First-principles data

Sn4HfS6Se4 (P3m1), under biaxial strain of +0.75% in the (0001) plane / r2SCAN+D3(BJ) / volume: 24 Å³ per atom